Calculated properties

1. tetragonal Li2Ti3O6 (#141), partner: Al(001), face: (0 0 1): r²SCAN work of adhesion to Al(001) by r2SCAN 0.66 J/m², wetting ratio with Al(001) by r2SCAN 0.31, energy of the interface with Al(001) by r2SCAN 1.31 J/m²